First-principles data

ilmenite-type magnesium metagermanate (R-3, #148), (0001) slab; band alignment (HSE06, as a correction to r2SCAN+rVV10); barrier height min(Φe, Φh) from InP at the HSE06 level: 1.07 eV; hole barrier height Φh from InP (HSE06, most stable facet): 1.07 eV; HSE06 conduction band offset relative to InP for the most stable surface: 3.47 eV